formula	symmetry	system	theory	remark	result
non-crystalline In–Ga–Zn oxide with [In]:[Ga]:[Zn] = 1:2:1	-	In atom (neighbours O at 2.08, 2.15, 2.19, 2.42 and 2.61 Å; H at 1.75 Å; nearest metal Ga at 2.99 Å; 1.75 Å from the defect) at interstitial H (charge -1; as H on metal; nearest metals In at 1.7 Å, Ga at 1.8 Å, Ga at 2.5 Å, Zn at 3.1 Å and Ga at 3.4 Å)	HSE06 ΔSCF on r2SCAN geometries	not checked against measurements; a learned potential made the glass; usually not the lowest form at this charge; includes a lasting rearrangement of the glass; without the cell's charged background, about 0.2 eV higher per unit of positive charge	core-level In 3d binding-energy shift (relative to its element's mean in the defect-free film) 0.41 eV
B on Ta's site in amorphous Ta50C25N25	-	mean over sites	RPBE on r2SCAN geometries	not checked against measurements; a learned potential made the glass; some hops differ from the host atom's; only 1 site gave a value; sites were chosen for an easy hop of the host's atom	binding energy to a neighbouring Ta vacancy (positive if they attract) -0.45 eV; activation energy of the vacancy hop relative to Ta's own (barrier difference less binding) 0.59 eV
MFM capacitor at V = 0 (film: Pca21 Hf₀.₅Zr₀.₅O₂ (001), both electrodes: Mo (110))	-	8 cation planes thick, ordered alloy, bcc Mo strained to fit the film, abrupt single-domain model, polarization counted from cubic fluorite, with V in place of all the outermost cations and 1/2 O added for each outermost cation at its top interface, polarized away from the top interface, at the interface that the polarization points toward	r2SCAN+rVV10	not checked against measurements; the film reconstructed here	distance from the film's outermost cations to the electrode's first plane 2.58 Å; buckling of the electrode's first plane 0.30 Å; Bader charge of the nearer half of the electrode 0.47 e/nm²; mean Bader charge of the film's outermost O -1.26 e; greatest height of the film's O beyond its outermost cations 1.11 Å
reaction Ir(hfac)(CO)2(g) + O2(g) → Ir(s) + CF3CHO(g) + 3/2 CF2O(g) + 7/2 CO(g)	-	hfac: hexafluoroacetylacetonate	rev-vdW-DF2	this method missed its lab check, putting depositions too far uphill	electronic reaction energy -0.45 eV; reaction free energy with each gas at 1 bar (200 °C) -3.93 eV; reaction free energy with each gas at 1 bar (300 °C) -4.59 eV; reaction free energy with each gas at 1 bar (400 °C) -5.25 eV
TiSi	Pnma	interstitial He, under 1 bar of He, if no compound forms	r2SCAN+rVV10 on rescaled r2SCAN geometries	not checked against measurements	log10 of the solubility in He atoms per host atom (100 °C) -59.1; log10 of the solubility in He atoms per host atom (400 °C) -35.5; log10 of the solubility in He atoms per host atom (800 °C) -24.5
a-Ga-Zn-O (cation ratio Ga:Zn = 1:1)	-	Zn atom (bonded to 5 O at 1.95 to 2.30 Å), defect-free, melt-quenched sample 4	LAK on r2SCAN geometries	such values missed their lab check; a learned potential made the glass	quadrupole coupling C_Q of ⁶⁷Zn 32.4 MHz
porous OSG (SiCOH) network of composition Si₂₇C₁₈O₄₅H₅₄ with three Si atoms for every two methyl groups	-	reaction Si-CH3 + H2S → Si-SH + CH4 of one molecule with one Si-CH3 bond, transition state for one representative 1.84 Å Si–C bond, attacked Si coordinated by 3 O and 1 C, leaving C by 3 H and 1 Si at 110°, 111° and 111° to that bond	r2SCAN+rVV10	the glass is a bond-switching model	Bader charge of the attacked Si 3.14 e; Bader charge of the leaving C -0.59 e; Bader charge of the molecule's S -0.50 e; Bader charge of the transferred H 0.14 e
the reaction WOCl4* → WOCl3* + Cl* on Si-terminated tetragonal WSi2(112) precovered with 12.1 O per nm²	-	1.24 nm² cell	RPBE//rev-vdW-DF2	the surface itself rearranges; it may split as it lands; the barrier may be far too high, as the path may not begin at the reactant's lowest pose; the layer rearranges into a higher form than its reference, and a lower one may exist; may include a further rebuilding of the surface; a lower path, on which other bonds change too, may exist	activation barrier from the adsorbed reactant 2.37 eV
non-crystalline In–Ga–Zn oxide with [In]:[Ga]:[Zn] = 3:2:1	-	Ga atom (bonded to 5 O at 1.82 to 2.18 Å), defect-free, melt-quenched sample 7	r2SCAN with semicore states	such values missed their lab check; a learned potential made the glass	quadrupole coupling C_Q of ⁷¹Ga -24.8 MHz
Cu diffusion along the coincidence interface of Rh(111) with β-Si3N4(0001)	-	matched at 25:3 surface cells, rotated by 30°, Si3N4 strained by 2% and 2%	RPBE	the same calculation in r2SCAN missed its lab check; an idealized interface	segregation energy from its most stable site in bulk Rh (negative if bound) -0.51 eV
amorphous Ta2O5 with 4.7 OH per nm²	-	surface O atom (bonded to 2 H and Ta; donating an H bond to Br; 2.0 Å below the adsorbate-free surface's top heavy atom) beside reacted HBr (split into Br (on Ta) and H (on O)), coverage 0.79 per nm²	HSE06 ΔSCF on r2SCAN+rVV10 geometries	its lab check passed, but had no case like this; one small patch, and a learned potential made the glass; the surface is metastable, as it has a lower form; other products may be lower	core-level O 1s binding energy (from the vacuum level of the adsorbate-free surface, calibrated to one measured line) 538.69 eV; core-level O 1s binding-energy shift (relative to the substrate's own line) 3.38 eV
InGaZnO₄ (amorphous, quench rate = 3 K/ps)	-	O atom (bonded to 1 In, 1 Ga and 1 Zn; 2.68 Å from the defect) at interstitial H (charge +1; as a hydroxyl; nearest metals Ga at 2.2 Å, Zn at 2.4 Å, Zn at 2.4 Å, Zn at 2.5 Å and In at 2.7 Å)	LAK on r2SCAN geometries	such values missed their lab check; a learned potential made the glass	quadrupole coupling C_Q of ¹⁷O 4.30 MHz
reaction MoHCp(CO)3* → MoH(cyclo[CCHCHCHCH])(CO)3* + H* on Mo(110) precovered with 11.4 O per nm²	-	A = 1.75 nm²	optB88-vdW//rev-vdW-DF2	the same calculation in rev-vdW-DF2 missed its lab check on clean surfaces' barriers; the layer has a lower arrangement that the search missed; the barrier may be far too high, as the path may not begin at the reactant's lowest pose; it binds differently on the clean surface	energy of the transition state less that on the clean surface, both relative to the gas 3.02 eV
Ga₂O₃ in the amorphous state	-	O atom (bonded to 3 Ga at 1.78 to 2.01 Å), defect-free, melt-quenched sample 5	LAK on r2SCAN geometries	such values missed their lab check; a learned potential made the glass	quadrupole coupling C_Q of ¹⁷O -4.57 MHz
4H-SiC	P63mc	B on Si's site next to Ga on Si's site, 4H polytype, charge -1, spin 1/2, on the hexagonal site of Si and the hexagonal site of Si, about C1 symmetry, nucleus: Ga with 4 C at 1.98 to 2.15 Å, part of the defect, 2.15 Å from the atom with the most spin	DD-PBE0 on HSE06 geometries	the isotropic part lacks core polarization	isotropic ⁶⁹Ga hyperfine coupling a -107 MHz; axial ⁶⁹Ga hyperfine coupling b (A∥ = a + 2b) 38.2 MHz
free-standing (011) slab of polar orthorhombic (Pca21) ZrO₂ with 8 cation layers	-	polar c direction, ε_∥ = -3% (biaxial), both faces bare	r2SCAN on r2SCAN+rVV10 geometries	not checked against measurements; it may have no barrier to the lower form; only metastable	vacuum level at the polarization's positive face minus that at its negative face -1.26 eV
the gas-phase ion-pair formation e⁻ + Ge(Me-amd)2 → Ge(Me-amd)⁺ + Me-amd⁻ + e⁻	-	Me-amd: N,N'-dimethylacetamidinato	B2GP-PLYP-D3(BJ)//ωB97X-D3(BJ)	not checked against measurements	thermochemical threshold energy at 0 K 7.11 eV
thermal ALD of Rh on Rh(211) from Rh(acac)(cod), then Al(CH3)3	-	doses: 10 Pa for 2 s then 100 Pa for 10 s, with 5 s purges, acac: acetylacetonate, cod: 1,5-cyclooctadiene	a mean-field microkinetic model on RPBE//rev-vdW-DF2 (worse than guessing on published processes)	this model missed its lab check; every site acts as a step edge in the model; the precursor already loosens a ligand as it lands; the model has no sink for the precursor's carbon, so any that stays limits growth; no growth of Rh, with solid C favoured; that may be false, as this functional puts deposition too far uphill	net Rh growth per cycle (100 °C) 0.00 atoms/nm²; net Rh growth per cycle (200 °C) 0.00 atoms/nm²; net Rh growth per cycle (400 °C) 0.00 atoms/nm²
amorphous Ga-Zn oxide (Ga:Zn = 2:1)	-	Ga atom (bonded to 4 O; 2.71 Å from the defect) at an O vacancy holding one H (charge +1; as H on metal; the missing O was bonded to 2 Ga and 1 Zn; nearest metals Ga at 1.8 Å, Zn at 2.1 Å, Ga at 2.7 Å, Ga at 3.6 Å and Ga at 3.6 Å)	r2SCAN meta-GGA	not checked against measurements; a learned potential made the glass; without the cell's charged background, about 0.2 eV higher per unit of positive charge; with the core hole its sign may differ	initial-state Ga 1s binding-energy shift (relative to its element's mean in the defect-free film) 0.13 eV; initial-state Ga 1s binding-energy shift (relative to the same atom without the defect) 0.20 eV
perovskite CaTiO3 with 6 Sr for Ca and 6 Zr for Ti in 8 formula units	-	one quasi-random cell, stress-free, space group P1, pseudocubic axes a ≤ b ≤ c	r2SCAN+rVV10	not checked against measurements	lattice constant a 4.017 Å; lattice constant b 4.026 Å; lattice constant c 4.060 Å; volume per formula unit 65.65 Å³
CH₂CCHCCH₂ adsorbed on the Al/Cu-terminated (001) surface of η2-CuAl, indexed with b < c < a	-	-	r2SCAN+rVV10//rev-vdW-DF2	the same calculation in rev-vdW-DF2 missed its lab check	formation energy (against CH4(g) and H2(g)) 6.43 eV
cubic diamond (carbon)	-	complex formed by Mg at a substitutional site and Sn at a substitutional site, charge 0, atom: Sn with 6 C at 1.97 to 2.32 Å and 1 Mg at 2.26 Å, part of the defect	HSE06 ΔSCF on r2SCAN geometries	such values missed their lab check, which had only other elements; one k-point can split like atoms by about 0.3 eV	core-level Sn 3d binding-energy shift (relative to Sn on C's site at charge 0) -0.06 eV
interstitial Pd in amorphous TaC	-	inserted into the largest voids, then relaxed, average over sites	r2SCAN meta-GGA	a learned potential made the glass	Bader charge of Pd (at rest) -0.39 e; Bader volume of Pd (at rest) 16.5 Å³; magnetic moment of Pd (at rest) 0 μB; distance from Pd to its nearest atom (at rest) 2.18 Å
a Si vacancy near the interface of SiO2 on relaxed Si0.25Ge0.75(001)	-	8.0 Å into the Si0.25Ge0.75 from interface 1, at a site bonded to 3 Ge + 1 Si	TASK	one site in one model; shallow levels aren't counted; includes a wider rearrangement of the stack	stable charge with the Fermi level at the VBM of Si0.25Ge0.75 0.00 e; stable charge with the Fermi level at the CBM of Si0.25Ge0.75 -3 e